[r²SCAN] orthorhombic Rb2ZnAlAs2Br [Cmme]: maximum directional lattice thermal conductivity at 300 K from the Boltzmann transport equation with r2SCAN = 1.58 W m⁻¹ K⁻¹
[r²SCAN] double perovskite Sr2MgTeO6 [I4/m]: clamped-ion permittivity ε_∞ computed with the r2SCAN functional = 3.46
[HSE06 with spin-orbit coupling where it matters] tetragonal thallium indium diselenide [I4/mcm], carriers: both: effective mass of electrons = 0.43 m₀
[r²SCAN] monoclinic scandium aluminate (ScAlO3) [P21/c]: theoretical density = 3.43 g/cm3, E_hull (compound itself excluded from the hull) = 36 meV atom⁻¹, E_coh = 6.78 eV/atom; vs experiment: ScAlO3 (perovskite, Pnma): density = 4.28 g/cm³
[r2SCANh] monoclinic yttrium oxytungstate (Y2WO6) [P2/c]: static dielectric constant = 19.2
[r2SCAN+rVV10] tetragonal Ta2NbN4 [I4/mmm]: theoretical density = 10.92 g/cm3, E_hull (compound itself excluded from the hull) = 86 meV atom⁻¹, E_coh = 7.37 eV/atom, D(E_F) = 0.21 per eV per atom
[r²SCAN] orthorhombic Sr7Sn3O2 [Cmmm]: cell volume per atom = 28.4 A^3/atom
[r²SCAN] cubic ScHf3C4 [Pm-3m]: root-mean-square Fermi speed ⟨v_F²⟩^(1/2) = 6.80 10⁵ m/s, intraband plasma frequency for a-axis polarisation = 5.04 eV, plasma frequency along the b axis = 5.04 eV, ħω_p,c = 5.04 eV
[r²SCAN] CmO2 [Fm-3m], (331) surface: WF = 5.08 eV
[r²SCAN] TlYSiO4 [Pnma]: heat of formation = -2.85 eV/atom
[r2SCAN+rVV10] rhombohedral InTaCl3 [R-3]: heat of formation = -1.27 eV/atom
[strained cells' levels (r2SCAN, without spin-orbit coupling)] hexagonal magnesium telluride (MgTe) [P63/mmc], temperature: 900, bands: hse06, carriers: electrons, doping: 19: electron deformation potential = 1.4 eV